Computed values

| compound | system | functional | mean Born effective charge of O (perpendicular to c) [e] | mean Born effective charge of O (along c) [e] |
|---|---|---|---|---|
| w-Zn$_{0.67}$Mg$_{0.33}$O with 2.08% Sn and 2.08% compensating vacancies on the cation sublattice | stress-free, one quasi-random Zn30Mg16SnO48 cell | r2SCAN+rVV10 | -1.96 | -2.04 |
| w-Zn$_{0.67}$Mg$_{0.33}$O with 4.17% Sn and 4.17% compensating vacancies on the cation sublattice | stress-free, one quasi-random Zn28Mg16Sn2O48 cell | r2SCAN+rVV10 | -1.94 | -2.04 |
| w-Zn$_{0.67}$Mg$_{0.33}$O with 2.08% Ti and 2.08% compensating vacancies on the cation sublattice | stress-free, one quasi-random Zn30Mg16TiO48 cell | r2SCAN+rVV10 | -1.96 | -2.03 |
| Li/In co-substituted wurtzite ZnO with cation-site fractions of 4.17% Li and 4.17% In | stress-free, one quasi-random Zn44Li2In2O48 cell | r2SCAN+rVV10 | -2.08 | -2.12 |
| wurtzite Zn0.67Mg0.33O with Li on 8.33% of the cation sites and compensating vacancies on 4.17% of the O sites | stress-free, one quasi-random Zn28Mg16Li4O46 cell | r2SCAN+rVV10 | -1.93 | -1.99 |
| Be/O co-substituted wurtzite GaN (2.08% of cation sites Be, 2.08% of anion sites O) | stress-free, one quasi-random Ga47BeN47O cell | r2SCAN+rVV10 | -2.46 | -2.75 |
| Al$_{0.75}$Sc$_{0.25}$N (wurtzite), O content 6.25% of anion sites, compensating cation vacancies 2.08% of cation sites | (0001) film at -2% biaxial strain, one quasi-random Al35Sc12N45O3 cell | r2SCAN+rVV10 | -2.03 | -2.80 |
| w-Zn$_{0.67}$Mg$_{0.33}$O with 8.33% La and 4.17% compensating vacancies on the cation sublattice | stress-free, one quasi-random Zn26Mg16La4O48 cell | r2SCAN+rVV10 | -2.03 | -2.13 |
| wurtzite AlN with Zn on 8.33% of the cation sites and O on 8.33% of the anion sites | stress-free, one quasi-random Al44Zn4N44O4 cell | r2SCAN+rVV10 | -2.31 | -2.43 |
| Be/O co-substituted wurtzite AlN (2.08% of cation sites Be, 2.08% of anion sites O) | stress-free, one quasi-random Al47BeN47O cell | r2SCAN+rVV10 | -2.20 | -2.46 |